tetragonal NaGaO2 (I-42d), Mg_Na center, 1/8 substitution by HSE06 (remark: doubtful: it includes the strain energy of another functional's geometry) => substitution energy 0.8 eV
monoclinic wolframite-type CuWO4 by PBEsol (remark: not the ground state) => total magnetic moment per atom 0.2 μ_B/atom